With PBE, we obtain for CoPd (R3̄m, No. 166) (2:2 superlattice) a ρ0λ averaged over transport directions of 7.072 10⁻¹⁶ Ω m², a ρλ figure of merit for basal-plane transport of 5.723 10⁻¹⁶ Ω m² and an out-of-plane (c-axis) ρλ product of 13.38 10⁻¹⁶ Ω m².